r2SCAN gives the (111) orthorhombic CrN surface (Cmcm) (outermost layer a half layer of Cr, subsurface N) a moment within spheres of topmost atoms (Cr) of 2.04 μB.
r2SCAN+U predicts that the (110) monoclinic Y2VO5 surface (C2/c) (outermost layer O, subsurface VO) has a moment within spheres of topmost atoms (V) of 1.21 μB.
r2SCAN+U gives the (01-12) rhombohedral NiRuF6 surface (R-3) (outermost layer a half layer of F, subsurface 2 F, NiRu, 2 F, 2 F and 2 F) a moment within spheres of topmost atoms (Ni) of 1.72 μB and a moment within spheres of topmost atoms (Ru) of 1.07 μB.
r2SCAN+U predicts that the (11-1) monoclinic CaWF5 surface (C2/c) (outermost layer a half layer of W, subsurface 2 F) has a moment within spheres of topmost atoms (W) of 1.66 μB.
r2SCAN+rVV10 predicts that the (20-1) monoclinic ReOF4 surface (C2/c) (outermost layer F, subsurface OF) has a moment within spheres of topmost atoms (Re) of 0.34 μB.
r2SCAN gives the (101) tetragonal GdSnO surface (P4/nmm) (outermost layer Sn, subsurface O) a moment within spheres of topmost atoms (Gd) of 6.83 μB.
r2SCAN+U gives the (001) monoclinic AgVP2O7 surface (P2_1/c) (outermost layer 2 O, subsurface P2O, 2 O and O) a moment within spheres of topmost atoms (V) of 1.49 μB.
r2SCAN gives the (111) cubic Ca6NbO8 surface (Fm-3m) (outermost layer a half layer of Ca, subsurface O) a moment within spheres of topmost atoms (Nb) of 0.01 μB.
r2SCAN+U gives the (111) surface of double perovskite Ba2MnWO6 (Fm-3m) (ending in half a plane of Mn over BaO3) a moment within spheres of topmost atoms (Mn) of 3.75 μB.
r2SCAN+U predicts that the (010) monoclinic FeNbO4 surface (P2/c) (outermost layer 2 O, subsurface Fe) has a moment within spheres of topmost atoms (Fe) of 3.79 μB.
r2SCAN+U gives the (110) orthorhombic MgAlCrO4 surface (Imma) (outermost layer a half layer of Mg, subsurface AlCrO4) a moment within spheres of topmost atoms (Cr) of 2.38 μB.
r2SCAN gives the (101) orthorhombic Eu2In surface (Pnma) (outermost layer Eu, subsurface In and 2 Eu) a moment within spheres of topmost atoms (Eu) of 7.07 μB.
r2SCAN+U gives the (0001) rhombohedral ZnMn3O7 surface (R-3) (outermost layer Zn, subsurface 7 O) a moment within spheres of topmost atoms (Mn) of 2.65 μB.
r2SCAN predicts that the (100) triclinic Ba2CaReO6 surface (P-1) (outermost layer a half layer of Ca, subsurface BaO2) has a moment within spheres of topmost atoms (Re) of 0.35 μB.
r2SCAN predicts that the (111) cubic Cr3Ga surface (Pm-3n) (outermost layer a half layer of Ga, subsurface 3 Cr) has a moment within spheres of topmost atoms (Cr) of 3.52 μB.
r2SCAN gives the (100) cubic Co3Ga surface (Fm-3m) (outermost layer a half layer of Co, subsurface CoGa) a moment within spheres of topmost atoms (Co) of 1.96 μB.